First-principles data

Formula & System & Method & Remark & κ$_{L}$ reduction at 300 K [%] & Thermal resistivity increment ΔW (300 K) [m K/kW] \\
\hline
magnesium oxide (MgO) & chlorine-for-oxygen substitution, charge +1, no free-carrier scattering, 1e20 defects/cm³ & PBEsol (partly with r2SCAN force constants) + T-matrix and Boltzmann transport & the same calculation in r2SCAN missed its lab check on dopants that give free carriers; the defect's scattering is probably a little low & 21 & 4.8 \\